DFT-PBE gives rhombohedral RbSbCl6 (No. 148) an average volume per atom of 33.7 Å3/atom. DFT-PBE predicts that tetragonal CaMnC (No. 131) has a formation energy from the elements of 0.22 eV/atom. DFT-r2SCAN predicts that cubic Y7Fe14Co8C (No. 225) has a computed band-gap energy of 0.00 eV. r2SCAN+U gives Ac2NiCrO6 (C2/m) a net magnetization of 0.40 Bohr magnetons per atom.